Simulation summary

Calculations on a free-standing (100) film of 7 cation layers cut from rock salt (Fm-3m) MgO (3×3 cell, bare, doped with 1 Zn for Mg per 79 Å² cell, dopants in the outermost cation layer) with one-shot HSE06 on r²SCAN+rVV10 orbitals and geometries (remark: the same calculation in r2SCAN+rVV10 missed its lab check) yield a segregation energy from the film's middle (negative if favorable) of -0.211 eV per Zn.